With DFT-HSE06, we obtain for RbLiCdF$_{6}$ in P312, no. 149 a volume per atom of 17.4 Å³ per atom.

Calculations on LuOsH6 in No. 166 with DFT (LDA) yield an electronic DOS in a window of about ±0.2 eV centered on the Fermi energy of 0.437 states/eV per atom and a largest single-site spin moment (m$_{max}$) of 0.001 μ_B.

With HISS+SOC, we obtain for BeIn$_{2}$SnAs$_{2}$P$_{2}$ in C2, no. 5 (3 GPa) a computed E$_{gap}$ of 1.76 eV.

With MS0, we obtain for BaSrAu$_{2}$Si$_{4}$P$_{6}$ in Pm, no. 6 a volume per atom of 23.1 Å³ per atom.